Simulation summary

molybdenum phosphide (MoP) (P-6m2), Ni diffusion by exchange with a vacancy, substitutional on the Mo site, paired with V_Mo | r2SCAN (remark: this method missed its lab check) | Q at fixed vacancy concentration 3.63 eV